Calculated properties

r2SCAN+rVV10 run on orthorhombic FeFr2Te2 in Ibam finished: energy above hull = 45 meV/atom, density = 5.86 g/cm³, formation energy with spin-orbit coupling = -0.807 eV/atom